DFT results

formula & space group & case & theory & result \\
\hline
MgSc2Ge2 & P4/mbm & - & r2SCAN meta-GGA & lattice constant a 6.970 Å; unit-cell parameter c 3.972 Å \\
Pd₂AuSn & P4/mmm & - & r2SCAN meta-GGA & lattice constant a 4.040 Å; unit-cell parameter c 8.318 Å \\
ordered Hf₀.₂₅Zr₀.₅Ti₀.₂₅N & P6̄m2 & W_Ti center, 1 in 4 & r2SCAN meta-GGA & lattice constant a 3.109 Å; unit-cell parameter c 10.82 Å; avg. dopant–NN distance (6 neighbors) 2.174 Å; volume change per atom -0.013 % \\
WTiMo₂S₈ & Pmm2 & - & r2SCAN+D3(BJ) & lattice constant a 3.196 Å; b lattice parameter 12.19 Å; unit-cell parameter c 5.574 Å \\
ordered Cd₀.₅Zn₀.₅S₀.₇₅Se₀.₂₅ & Fmm2 & Cu_Zn center, 10% Cu & r2SCAN meta-GGA & lattice constant a 8.013 Å; b lattice parameter 8.066 Å; unit-cell parameter c 11.39 Å; avg. dopant–NN distance (4 neighbors) 2.342 Å; volume change per atom -0.433 % \\
SrSnGeO5 & C2/c & Sb substituting for Sn, 1 in 4 & r2SCAN meta-GGA & lattice constant a 6.928 Å; b lattice parameter 9.354 Å; unit-cell parameter c 7.366 Å; avg. dopant–NN distance (6 neighbors) 2.077 Å; volume change per atom 1.076 % \\
Ga₂AlSb₃ & Cmc2₁ & Sn_Sb center (next to 2 Al and 2 Ga), 1 in 24 & r2SCAN meta-GGA & lattice constant a 13.02 Å; b lattice parameter 7.489 Å; unit-cell parameter c 7.144 Å; avg. dopant–NN distance (4 neighbors) 2.626 Å; volume change per atom -0.009 % \\
Zr₃SiC & Cmcm & - & r2SCAN meta-GGA & lattice constant a 3.493 Å; b lattice parameter 11.21 Å; unit-cell parameter c 8.820 Å \\